DFT results

With r2SCAN, we obtain for a neutral Se vacancy in PdSe2 in C2/c (Se-rich) a formation enthalpy of 2.15 eV. With r2SCAN with HSE06 band edges, we obtain for H on O's site in HfO2 in Pca21 (site 4a at 0.23 0.96 0.75, in the growth that favours it most) (remark: further charges may be stable) an energy of defect formation with the Fermi level at the gap centre of -0.41 eV. With r2SCAN with HSE06 band edges, we obtain for F on Se's site in stannite Cu2ZnGeSe4 in I-42m (in the growth that favours it most) a defect formation energy at the valence band maximum (q = +1) of 1.15 eV, a defect formation energy at the valence band maximum (q = 0) of 1.84 eV and a defect formation energy at the valence band maximum (q = -1) of 2.10 eV. With r2SCAN with HSE06 band edges, we obtain for N on O's site in CaGeSiO5 in C2/c (site 8f at 0.19 0.43 0.91, in the growth that favours it most) a defect formation energy at the valence band maximum (q = +2) of 0.82 eV, a defect formation energy at the valence band maximum (q = 0) of 3.38 eV and a defect formation energy at the valence band maximum (q = -1) of 5.76 eV. With PBE0, we obtain for C replacing N next to Ge replacing Si in beta-Si$_{3}$N$_{4}$ a (+/0) thermodynamic transition level above the valence band edge of 1.58 eV and a (0/-) thermodynamic transition level above the valence band edge of 2.44 eV. With r2SCAN+U, we obtain for Ni$_{2}$Te$_{3}$O$_{8}$(110) in C2/c (outermost layer O, subsurface Ni, from the bulk band edges) an ionization potential of 6.31 eV. Calculations on ZnInGaO4 in R3m with r2SCAN yield a formation energy relative to the convex hull of 22 meV atom⁻¹, a cohesive energy of 4.46 eV atom⁻¹ and a D$_{calc}$ of 6.40 g/cm3. In the lab, ZnInGaO4 (amorphous) shows a density of 5.9 g/cm³ (film, X-ray reflectivity). Calculations on In replacing Cd in magnesium cadmium tin arsenide MgCdSn$_{2}$As$_{4}$ in I$\bar{4}$ with HSE06 (remark: further charges may be stable) yield a (+/0) thermodynamic transition level above the valence band edge of 0.84 eV and a (+/0) thermodynamic transition level below the conduction band edge of 0.00 eV. Calculations on N replacing O in scheelite HfGeO$_{4}$ with HSE06 (remark: further charges may be stable) yield a zero-phonon line (ZPL) for electron capture at q = 0 of 3.92 eV, a relaxation energy for electron capture in charge state 0 of 1.47 eV, an average phonon energy for electron capture in charge state 0 of 53 meV, a S (Huang–Rhys, lower bound) for e⁻ capture at q = 0 of 27.6, a classical barrier for electron capture by multiphonon emission at a center of charge 0 of 1.02 eV and a peak emission energy E$_{em}$ for electron capture at charge 0 (if radiative) of 2.45 eV. Calculations on H in an interstitial position in cubic CdTe (Δμ at the growth limit of lowest defect ΔH$_{f}$) with r2SCAN+rVV10 with HSE06 band edges yield an energy of defect formation with the Fermi level at the gap centre of 1.85 eV. With r2SCAN with HSE06 band edges, we obtain for Ag vacancy in Ag2MgSnS4 in I-4 (site 2c at 0 0.5 0.25, in the growth that favours it most) (remark: further charges may be stable) an energy of defect formation with the Fermi level at the gap centre of 0.71 eV. With r2SCAN, we obtain for a random substitutional alloy of CuGa(S$_{0.104}$Se$_{0.896}$)$_{2}$ in I$\bar{4}$2d a formation enthalpy of -0.59 eV atom⁻¹. With r2SCAN, we obtain for the (110) surface of Mg2TaN3 in Cmc21 (ending in N over MgTaN, from the bulk band edges) an ionization potential of 4.47 eV. With r2SCAN, we obtain for the (111) surface plane of chromium germanide CrGe in P2$_{1}$3 (outermost layer half a plane of Ge, subsurface Cr and, on the other side, outermost layer half a plane of Ge, subsurface 3 Cr) a mean surface energy γ of 1.26 J m-2 and a directionally averaged mean tensile surface stress f of 0.6 N/m. With r2SCAN+U, we obtain for the (001) surface plane of iron tantalum oxide FeTaO$_{4}$ in P2/c (outermost layer 2 O, subsurface FeTa) an occupied surface-state level above the bulk VBM of 0.38 eV and a direction-averaged surface stress (tensile positive) of 1.0 N/m. Calculations on the (112) surface plane of europium platinum arsenide EuPtAs in I4$_{1}$md (outermost layer Pt, subsurface Eu) with r2SCAN yield a workfunction of 3.79 eV. With HSE06, we obtain for Fe interstitial migration in SiC in F$\bar{4}$3m (3C, 2+ charge state) (remark: At the highest saddle the closed shell isn't the lowest electronic state; If the spin changes on the way, to 4 unpaired electrons, the barrier in r2SCAN could be as low as 2.76 eV; If the spin changes on the way, to 4 unpaired electrons, the barrier in HSE06 could be as low as 2.55 eV; If the spin changes on the way, to 2 unpaired electrons, the barrier in r2SCAN in the smaller cell could be as low as 2.86 eV) a migration barrier for 3D percolation of 3.53 eV. Calculations on the (101) surface plane of Mg-Hg compound MgHg$_{2}$ in I4/mmm (outermost layer Hg, subsurface Mg) with r2SCAN yield a workfunction of 4.18 eV. With r2SCAN with HSE06 band edges, we obtain for the Cd vacancy in Na$_{3}$Cd$_{2}$AsO$_{6}$ in C2/m (Δμ at the growth limit of lowest defect ΔH$_{f}$) an energy of defect formation with the Fermi level at the gap centre of 2.54 eV. Calculations on H in an interstitial position in TiO$_{2}$(B) in C2/m (Δμ at the growth limit of lowest defect ΔH$_{f}$) with r2SCAN with HSE06 band edges (remark: further charges may be stable) yield a defect formation energy at the valence band maximum (q = +1) of -2.63 eV, a defect formation energy at the valence band maximum (q = 0) of 1.37 eV and a defect formation energy at the valence band maximum (q = -1) of 6.24 eV. Calculations on Co on Cu's site in Cu2InGaTe2Se2 in C2 (site 2b at 0 0.27 0.5) with r2SCAN+rVV10 with HSE06 band edges (remark: further charges may be stable) yield a zero-phonon line (ZPL) for electron capture at q = +1 of 0.53 eV, a relaxation energy for electron capture in charge state +1 of 0.14 eV, an average phonon energy for electron capture in charge state +1 of 16 meV, a S (Huang–Rhys, lower bound) for e⁻ capture at q = +1 of 8.5, a classical barrier for electron capture by multiphonon emission at a center of charge +1 of 0.27 eV and a peak emission energy E$_{em}$ for electron capture at charge +1 (if radiative) of 0.39 eV. With r2SCAN+U, we obtain for BaMn2O(PO4)2 in C2 a cell volume per atom of 13.3 Å3/atom. Calculations on thortveitite-type Ca$_{2}$As$_{2}$O$_{7}$(010) in C2/m (outermost layer Ca, subsurface 2 O, from the bulk band edges) with r2SCAN yield an ionization potential of 6.25 eV. Calculations on the (110) surface plane of uranium silicide U$_{3}$Si in I4/mcm (outermost layer U, subsurface 2 Si) with r2SCAN yield a workfunction of 3.26 eV. Calculations on the O vacancy in C$_{9}$H$_{7}$NO$_{4}$Zn in C2/c (8f position, fractional coordinates 0.06, 0.1, 0.57, with the compound's decomposition products as reservoirs) with r2SCAN+rVV10 with HSE06 band edges yield a defect formation energy at the valence band maximum (q = +2) of -0.66 eV, a defect formation energy at the valence band maximum (q = +1) of -0.08 eV, a defect formation energy at the valence band maximum (q = 0) of 1.93 eV and a defect formation energy at the valence band maximum (q = -1) of 6.10 eV. Calculations on a native S interstitial in potassium dysprosium sulfide KDyS$_{2}$ in R$\bar{3}$m (Δμ at the growth limit of lowest defect ΔH$_{f}$) with r2SCAN+rVV10 with HSE06 band edges yield a defect formation energy at the valence band maximum (q = +3) of 1.34 eV, a defect formation energy at the valence band maximum (q = +2) of 0.81 eV, a defect formation energy at the valence band maximum (q = +1) of 1.19 eV, a defect formation energy at the valence band maximum (q = 0) of 1.65 eV and a defect formation energy at the valence band maximum (q = -2) of 7.75 eV. Calculations on Cu$_{2}$GeSe$_{3}$(010) in Cc (outermost layer CuGeSe$_{2}$, subsurface Cu$_{2}$Se$_{2}$) with r2SCAN yield an outward displacement of the outermost Ge atoms relative to the slab centre of -0.50 Å, an outward displacement of the outermost Se atoms relative to the slab centre of 0.21 Å and an outward displacement of the outermost Cu atoms relative to the slab centre of -0.59 Å. With r2SCAN, we obtain for AgB$_{3}$O$_{5}$(100) in Pna2$_{1}$ (outermost layer O, subsurface O and B) an occupied surface-state level above the bulk VBM of 0.66 eV and a direction-averaged surface stress (tensile positive) of 0.3 N/m. With r2SCAN, we obtain for the (010) surface of WRu3 in Pmm2 (ending in WRu over 2 Ru) a workfunction of 4.98 eV. Calculations on double perovskite Sr$_{2}$YbSbO$_{6}$(10$\bar{1}$) (outermost layer O, subsurface O and O, from the bulk band edges) with r2SCAN yield an ionization potential of 5.75 eV. With r2SCAN, we obtain for the (10-11) surface of Mn3C2 in R-3c (ending in Mn over C, Mn and C) a site-projected magnetic moment of the outermost Mn atoms of 2.90 μ_B. Calculations on the (10$\bar{1}$1) surface plane of scandium iridium oxide Sc$_{6}$IrO$_{12}$ in R$\bar{3}$ (outermost layer 2 O, subsurface Sc, from the bulk band edges) with r2SCAN yield a conduction band minimum below the vacuum level of 5.57 eV.